Simulation summary

A surface N atom (bonded to 2 H and 2 Si; donating an H bond to Br; 1.0 Å below the adsorbate-free surface's top heavy atom) beside reacted HBr (split into Br (with no bond to the surface) and H (on N)) on amorphous Si3N4 with 4.3 NH2 and 4.3 NH per nm² (coverage 0.86 per nm²) was studied in r2SCAN ΔSCF on r2SCAN+rVV10 geometries (remark: its lab check passed, but had no case like this; one small patch, and a learned potential made the glass; the surface is metastable, as it has a lower form; other products may be lower), where its N 1s XPS peak position on a binding-energy scale zeroed at the adsorbate-free surface's vacuum level and calibrated with one measured line equals 403.48 eV, its binding energy offset of the nitrogen 1s photoemission peak from the substrate's own peak equals 2.46 eV, its N 1s CLS in the initial-state approximation, relative to the substrate peak equals 1.97 eV and its final-state term of ΔE_B(N 1s) relative to the substrate peak equals 0.49 eV. An N atom (in C6H14NSi; bonded to 2 C and Si; accepting an H bond from O) of the adsorbed product of the step O-H* + SiMe3(NC4H8) → O-SiMe2(NC4H8)* + CH4 on α-cristobalite SiO2(101) with 4.9 single silanols per nm² (coverage 0.61 per nm²) was studied in HSE06 ΔSCF on r2SCAN+rVV10 geometries (remark: its lab check passed, but had no case like this; the product may have lower forms), where its N 1s XPS peak position on a binding-energy scale zeroed at the adsorbate-free surface's vacuum level and calibrated with one measured line equals 404.33 eV.